DFT results

formula; system; functional; remark; harmonic wavenumber (intensity-weighted mean) [cm-1]
(101) surface of α-cristobalite SiO₂ with 4.9 Q³ silanols/nm²; "band of the Si-O stretch of OH bonded to Si (mixed with the motion of the slab's own bonds; 3 modes per cell) at the reacting site after the step Mo(CO)6 → Mo(CO)5* + CO, cell area 1.6 nm²"; PBEsol; "such values missed their lab check in r2SCAN+rVV10; the product may have lower forms"; 932